Calculated properties

We ran r2SCAN on monoclinic (P21/c) ZrO2 with Sn on 6.25% of the cation sites (clamped to the polar phase's (111) plane at 0% biaxial strain, in its own lowest orientation, one quasi-random Zr30Sn2O64 cell) (remark: not checked against measurements; the monoclinic phase is strongly distorted) and found that its tr(ε^S)/3 (static, relative) is 26.4, its static relative permittivity perpendicular to the film, strain fixed, long axis ~55° and twofold axis ~55° from the normal, normal in its acute angle is 22.4, its mean high-frequency relative permittivity is 4.81, its smallest principal value of ε_r^S (static) is 16.9, its intermediate principal clamped static permittivity ε^S is 24.8 and its largest principal static relative permittivity ε^S is 37.6.

We ran LDA on perovskite-type BaTiO₃ in which strontium replaces 4 of the barium atoms and zirconium replaces 4 of the titanium atoms in 8 formula units (constant-strain, single-domain values at 0 K for one stress-free quasirandom P1 structure, pseudocubic axes ordered a ≤ b ≤ c) (remark: the same calculation in r2SCAN+rVV10 missed its lab check; the cell is polar, so this may be a frozen ferroelectric's response) and found that its directionally averaged static relative permittivity ε_r is 62.9, its static dielectric constant along a is 71.2, its b-axis static k value is 57.7 and its static ε_r along c is 59.8.

We ran LDA on polar Pca2₁ HfO₂ with cation-site fractions of 3.12% Sc and 3.12% P (fully relaxed Hf₃₀ScPO₆₄ supercell, one special quasi-random structure) and found that its tr(ε^S)/3 (static, relative) is 21.4, its ε_11^S (static, a = long axis) is 19.0, its κ along b (static, fixed strain) is 22.9 and its clamped static relative permittivity along the polar axis c is 22.2.

When perovskite SrTiO3 with 3 Nd for Sr and 3 Al for Ti in 8 formula units (one quasi-random cell, stress-free, space group P1, pseudocubic axes a ≤ b ≤ c, single domain at 0 K and fixed strain) is calculated with r2SCAN+rVV10 with PBEsol's Born charges and ε∞ (remark: this method missed its lab check; the cell is polar, so this may be a frozen ferroelectric's response; omits the quantum motion that keeps real SrTiO3 non-polar), the directionally averaged static relative permittivity ε_r is 82.4, the static dielectric constant along a is 90.5, the b-axis static k value is 114 and the static ε_r along c is 42.8.

We ran HSE06 on polar orthorhombic (Pca21) ZrO2 with Al on 6.25% of the cation sites and Cl on 3.12% of the anion sites (stress-free, one quasi-random Zr30Al2O62Cl2 cell) and found that its tr(ε^S)/3 (static, relative) is 26.3, its ε_11^S (static, a = long axis) is 19.7, its κ along b (static, fixed strain) is 28.2 and its clamped static relative permittivity along the polar axis c is 31.1.

When polar orthorhombic (Pca21) HfO₂ with Y on 12.5% of the cation sites and compensating vacancies on 3.12% of the O sites ((001) film, -2% epitaxial strain, one Hf₂₈Y₄O₆₂ SQS supercell) is calculated with r2SCAN (remark: not checked against measurements), the tr(ε^S)/3 (static, relative) is 21.3, the out-of-plane static dielectric constant at fixed strain is 24.3, the mean high-frequency relative permittivity is 4.58, the ε_11^S (static, a = long axis) is 18.6, the κ along b (static, fixed strain) is 20.9 and the clamped static relative permittivity along the polar axis c is 24.3.

We ran r2SCAN+rVV10 with PBEsol's Born charges and ε∞ on anatase TiO₂:Dy,F (1 Dy replacing Ti, 1 F replacing O, 16-formula-unit cell) (minimum-energy configuration found, unstressed, SG Pm, ideal anatase axes a ≤ b, single-domain, T = 0 K, clamped strain) (remark: this method missed its lab check; functionals give different space groups; the cell is polar, so this may be a frozen ferroelectric's response) and found that its directionally averaged static relative permittivity ε_r is 47.3, its static dielectric constant along a is 50.4, its b-axis static k value is 65.2 and its static ε_r along c is 26.4.

When tetragonal (P42/nmc) Hf0.5Zr0.5O2 with La on 12.5% of the cation sites and Mo on 6.25% of the cation sites (stress-free, one quasi-random Hf13Zr13La4Mo2O64 cell) is calculated with LDA (remark: the same calculation in r2SCAN+rVV10 missed its lab check; the tetragonal cell is distorted, and is tetragonal only on average), the tr(ε^S)/3 (static, relative) is 39.1, the smallest principal value of ε_r^S (static) is 27.2, the intermediate principal clamped static permittivity ε^S is 41.9 and the largest principal static relative permittivity ε^S is 48.1.

We ran PBEsol on (Zn, Sb) co-doped anatase TiO₂ (2 Zn_Ti + 4 Sb_Ti in 12 f.u.) (lowest arrangement found, stress-free, space group Cc, the ideal anatase cell's axes a ≤ b, single domain at 0 K and fixed strain) (remark: the same calculation in r2SCAN+rVV10 missed its lab check) and found that its directionally averaged static relative permittivity ε_r is 25.0, its static dielectric constant along a is 21.5, its b-axis static k value is 37.6 and its static ε_r along c is 15.9.

We ran r2SCAN+rVV10 on Pca21-phase ZrO₂ with magnesium on 3.12% of its cation sites, 1.56% of its O sites vacant to compensate and a further 3.12% vacant without compensation (fully relaxed Zr₃₁MgO₆₁ supercell, one special quasi-random structure) (remark: not checked against measurements) and found that its tr(ε^S)/3 (static, relative) is 26.6, its mean high-frequency relative permittivity is 5.36, its ε_11^S (static, a = long axis) is 21.9, its κ along b (static, fixed strain) is 27.7 and its clamped static relative permittivity along the polar axis c is 30.2.

When monoclinic (P21/c) Hf₀.₅Zr₀.₅O₂ with Al on 6.25% of cation sites and F on 3.12% of anion sites (fully relaxed Hf₁₅Zr₁₅Al₂O₆₂F₂ supercell, one special quasi-random structure) is calculated with r2SCAN+rVV10, the tr(ε^S)/3 (static, relative) is 18.1, the smallest principal value of ε_r^S (static) is 15.1, the intermediate principal clamped static permittivity ε^S is 19.3 and the largest principal static relative permittivity ε^S is 19.9.

When charge-compensated Ho-doped tetragonal HfO₂ (P42/nmc) with Ho on 6.25% of cation sites and vacancies on 1.56% of O sites (fully relaxed Hf₃₀Ho₂O₆₃ supercell, one special quasi-random structure) is calculated with HSE06 (remark: the same calculation in r2SCAN+rVV10 missed its lab check; the tetragonal cell is distorted, and is tetragonal only on average; linear only in small fields; functionals disagree widely), the tr(ε^S)/3 (static, relative) is 37.4, the smallest principal value of ε_r^S (static) is 20.6, the intermediate principal clamped static permittivity ε^S is 38.9 and the largest principal static relative permittivity ε^S is 52.7.